DFT results

Within r²SCAN, MgNpO₆Sc (P-31c) is found to have an electrons per atom (filled shells, Sc 3d) of 1.1, a band centre from the valence band top (filled shells, Sc 3d) of -2.67 eV, an electrons per atom (filled shells, Np 6d) of 1.7, a band centre from the valence band top (filled shells, Np 6d) of -3.65 eV, an electrons per atom (filled shells, Np 5f) of 3.5 and a band centre from the valence band top (filled shells, Np 5f) of -2.12 eV.